Simulation summary

With r2SCAN, we obtain for Zr$_{6}$CO$_{2}$N$_{3}$ (C2/m, monoclinic) an intraband plasma frequency of 4.88 eV, an rms band velocity at the Fermi level of 5.63 ×10⁵ m/s, an interconnect figure of merit ρλ of 12.6 ×10⁻¹⁶ Ω m², a lowest free-carrier plasma energy of 4.39 eV, a largest principal plasma frequency of 5.53 eV and a best-axis ρλ of 10.3 ×10⁻¹⁶ Ω m².

Calculations on Sc$_{2}$Pt$_{3}$In$_{5}$ (Cmc2$_{1}$, orthorhombic) with r2SCAN yield an intraband plasma frequency of 3.07 eV, an rms band velocity at the Fermi level of 3.75 ×10⁵ m/s, an interconnect figure of merit ρλ of 21.3 ×10⁻¹⁶ Ω m², a lowest free-carrier plasma energy of 1.97 eV, a largest principal plasma frequency of 4.22 eV and a best-axis ρλ of 12.0 ×10⁻¹⁶ Ω m².

With r2SCAN, we obtain for MnNp$_{2}$N$_{3}$ (Immm, orthorhombic) an intraband plasma frequency of 1.46 eV, an rms band velocity at the Fermi level of 1.97 ×10⁵ m/s, an interconnect figure of merit ρλ of 54.0 ×10⁻¹⁶ Ω m², a lowest free-carrier plasma energy of 1.26 eV, a largest principal plasma frequency of 1.66 eV and a best-axis ρλ of 50.9 ×10⁻¹⁶ Ω m².

With r2SCAN, we obtain for Tl$_{2}$CrPaS$_{4}$ (P2/m, monoclinic) an intraband plasma frequency of 1.60 eV, an rms band velocity at the Fermi level of 2.99 ×10⁵ m/s, an interconnect figure of merit ρλ of 60.9 ×10⁻¹⁶ Ω m², a lowest free-carrier plasma energy of 0.91 eV, a largest principal plasma frequency of 2.30 eV and a best-axis ρλ of 31.2 ×10⁻¹⁶ Ω m².